Calculated properties

Compound; System; Method; Remark; Result
amorphous InGaZnO4 quenched at 3 K/ps; "In atom (bonded to 6 O; 2.81 Å from the defect) at interstitial H (charge +1; as a hydroxyl; nearest metals In at 2.3 Å, Zn at 2.4 Å, Zn at 2.4 Å, Ga at 2.7 Å and In at 2.8 Å)"; LAK on r²SCAN geometries; "such values missed their lab check, which had only other elements; a learned potential made the glass; includes a lasting rearrangement of the glass"; ¹¹⁵In nuclear quadrupole coupling constant (C_Q) -151 MHz
amorphous In-Ga-Zn oxide (In:Ga:Zn = 3:1:1); "In atom (bonded to 6 O; to 5 O without the defect; 3.44 Å from the defect) at an O vacancy (charge 0; the missing O was bonded to 2 In and 1 Zn; nearest metals In at 1.7 Å, Zn at 1.8 Å, In at 1.9 Å, In at 3.3 Å and Zn at 3.3 Å)"; HSE06 on r²SCAN geometries; "such values missed their lab check, which had only other elements; a learned potential made the glass; it may ionize in a larger cell; includes a lasting rearrangement of the glass; the sign means little, as η is near 1"; ¹¹⁵In nuclear quadrupole coupling constant (C_Q) -198 MHz
amorphous indium gallium zinc oxide with an atomic ratio of In:Ga:Zn = 2:1:2; "In atom (bonded to 6 O; 2.96 Å from the defect) at an O vacancy holding two H (charge +2; as one H on metal and a hydroxyl; the missing O was bonded to 2 In, 1 Ga and 1 Zn; nearest metals Zn at 1.9 Å, In at 2.2 Å, Ga at 2.4 Å, In at 2.6 Å and Zn at 3.2 Å)"; r²SCAN; "such values missed their lab check, which had only other elements; a learned potential made the glass"; "¹¹⁵In nuclear quadrupole coupling constant (C_Q) 145 MHz; EFG asymmetry parameter η 0.88"
amorphous In-Zn oxide (In:Zn = 1:3); "In atom (bonded to 6 O; to 5 O without the defect; 2.48 Å from the defect) at interstitial H (charge -1; as a hydroxyl; nearest metals Zn at 2.2 Å, Zn at 2.3 Å, In at 2.5 Å, In at 2.6 Å and In at 2.6 Å)"; r²SCAN; "such values missed their lab check, which had only other elements; a learned potential made the glass; it may ionize in a larger cell; metals trap two of the electrons, and in HSE06 such forms are almost never as stable as charge +1; includes a lasting rearrangement of the glass"; "¹¹⁵In nuclear quadrupole coupling constant (C_Q) 265 MHz; EFG asymmetry parameter η 0.70"
amorphous indium gallium zinc oxide with an atomic ratio of In:Ga:Zn = 1:2:1; "In atom (bonded to 5 O; 2.65 Å from the defect) at interstitial H (charge -1; as a hydroxyl; nearest metals Zn at 2.3 Å, Zn at 2.4 Å, Ga at 2.5 Å, In at 2.7 Å and In at 3.0 Å)"; LAK on r²SCAN geometries; "such values missed their lab check, which had only other elements; a learned potential made the glass; metals trap two of the electrons, and in HSE06 such forms are almost never as stable as charge +1; the sign means little, as η is near 1"; ¹¹⁵In nuclear quadrupole coupling constant (C_Q) -113 MHz
amorphous indium gallium zinc oxide with an atomic ratio of In:Ga:Zn = 4:2:3; "In atom (bonded to 6 O; 3.81 Å from the defect) at interstitial H (charge -1; as H on metal; nearest metals In at 1.8 Å, In at 2.0 Å, Ga at 2.1 Å, In at 2.6 Å and In at 3.5 Å)"; HSE06 on r²SCAN geometries; "such values missed their lab check, which had only other elements; a learned potential made the glass; usually not the lowest form at this charge"; ¹¹⁵In nuclear quadrupole coupling constant (C_Q) 103 MHz
amorphous indium gallium zinc oxide with an atomic ratio of In:Ga:Zn = 10:1:1; "In atom (bonded to 6 O; 3.22 Å from the defect) at interstitial H (charge -1; as a hydroxyl; nearest metals In at 2.6 Å, Ga at 2.6 Å, Ga at 2.8 Å, In at 2.8 Å and In at 3.1 Å)"; r²SCAN; "such values missed their lab check, which had only other elements; a learned potential made the glass; it may ionize in a larger cell; metals trap two of the electrons, and in HSE06 such forms are almost never as stable as charge +1; includes a lasting rearrangement of the glass"; "¹¹⁵In nuclear quadrupole coupling constant (C_Q) -236 MHz; EFG asymmetry parameter η 0.54"
amorphous indium gallium zinc oxide with an atomic ratio of In:Ga:Zn = 2:1:1; "In atom (neighbours O at 2.03, 2.05, 2.07, 2.19 and 2.52 Å; nearest metal Ga at 3.07 Å; 3.07 Å from the defect) at interstitial H (charge +1; as a hydroxyl; nearest metals Zn at 2.5 Å, In at 2.5 Å, In at 2.6 Å, Ga at 2.7 Å and In at 3.1 Å)"; LAK on r²SCAN geometries; "such values missed their lab check, which had only other elements; a learned potential made the glass"; "¹¹⁵In nuclear quadrupole coupling constant (C_Q) 361 MHz; EFG asymmetry parameter η 0.60"
a-InGaO (In:Ga = 3:1); In atom (bonded to 5 O at 2.04 to 2.35 Å), defect-free, quenched sample 3; r²SCAN with semicore states; "such values missed their lab check, which had only other elements; a learned potential made the glass; the sign means little, as η is near 1"; ¹¹⁵In nuclear quadrupole coupling constant (C_Q) 279 MHz
amorphous indium gallium zinc oxide with an atomic ratio of In:Ga:Zn = 4:1:1; "In atom (bonded to 4 O; to 5 O without the defect; 3.38 Å from the defect) at an O vacancy (charge +2; the missing O was bonded to 4 In; nearest metals In at 2.2 Å, In at 2.2 Å, In at 2.7 Å, In at 3.4 Å and In at 3.7 Å)"; r²SCAN; "such values missed their lab check, which had only other elements; a learned potential made the glass; includes a lasting rearrangement of the glass; the sign means little, as η is near 1"; "¹¹⁵In nuclear quadrupole coupling constant (C_Q) -239 MHz; EFG asymmetry parameter η 0.94"
amorphous indium gallium zinc oxide with an atomic ratio of In:Ga:Zn = 3:2:1; "In atom (bonded to 6 O; 3.27 Å from the defect) at interstitial H (charge -1; as H on metal; nearest metals Ga at 1.8 Å, In at 2.0 Å, Zn at 2.4 Å, In at 2.5 Å and Ga at 2.8 Å)"; r²SCAN; "such values missed their lab check, which had only other elements; a learned potential made the glass; usually not the lowest form at this charge; includes a lasting rearrangement of the glass"; "¹¹⁵In nuclear quadrupole coupling constant (C_Q) 261 MHz; EFG asymmetry parameter η 0.29"
a-InGaO (In:Ga = 2:1); "In atom (bonded to 6 O; 2.71 Å from the defect) at interstitial H (charge +1; as a hydroxyl; nearest metals In at 2.4 Å, In at 2.6 Å, In at 2.7 Å, In at 2.7 Å and Ga at 2.9 Å)"; r²SCAN; "such values missed their lab check, which had only other elements; a learned potential made the glass"; "¹¹⁵In nuclear quadrupole coupling constant (C_Q) -257 MHz; EFG asymmetry parameter η 0.82"
amorphous indium gallium zinc oxide with an atomic ratio of In:Ga:Zn = 1:3:2; "In atom (bonded to 5 O; 3.31 Å from the defect) at an O vacancy holding two H (charge +2; as one H on metal and a hydroxyl; the missing O was bonded to 2 In, 1 Ga and 1 Zn; nearest metals Ga at 1.7 Å, In at 2.2 Å, Zn at 2.6 Å, In at 2.7 Å and Ga at 3.7 Å)"; HSE06 on r²SCAN geometries; "such values missed their lab check, which had only other elements; a learned potential made the glass; the sign means little, as η is near 1"; ¹¹⁵In nuclear quadrupole coupling constant (C_Q) 216 MHz
amorphous indium gallium zinc oxide with an atomic ratio of In:Ga:Zn = 5:1:3; In atom (bonded to 5 O at 2.06 to 2.35 Å), defect-free, quenched sample 4; HSE06 on r²SCAN geometries; "such values missed their lab check, which had only other elements; a learned potential made the glass"; ¹¹⁵In nuclear quadrupole coupling constant (C_Q) 168 MHz
amorphous In-Ga-Zn oxide (In:Ga:Zn = 3:1:2); "In atom (bonded to 4 O and 1 H; to 5 O without the defect; 2.02 Å from the defect) at an O vacancy holding two H (charge 0; as two H on metals; the missing O was bonded to 4 In; nearest metals In at 1.9 Å, In at 2.2 Å, In at 2.4 Å, In at 2.4 Å and Ga at 3.4 Å)"; r²SCAN; "such values missed their lab check, which had only other elements; a learned potential made the glass"; "¹¹⁵In nuclear quadrupole coupling constant (C_Q) 234 MHz; EFG asymmetry parameter η 0.51"
a-InGaO (In:Ga = 1:2); "In atom (with a share of the trapped electrons; neighbours O at 2.10, 2.17, 2.18, 2.23 and 2.38 Å; nearest metal Ga at 3.06 Å; 2.55 Å from the defect) at interstitial H (charge -1; as a hydroxyl; nearest metals Ga at 2.5 Å, In at 2.6 Å, Ga at 2.7 Å, In at 2.7 Å and In at 3.5 Å)"; r²SCAN; "such values missed their lab check, which had only other elements; a learned potential made the glass; metals trap two of the electrons, and in HSE06 such forms are almost never as stable as charge +1; includes a lasting rearrangement of the glass"; "¹¹⁵In nuclear quadrupole coupling constant (C_Q) -149 MHz; EFG asymmetry parameter η 0.68"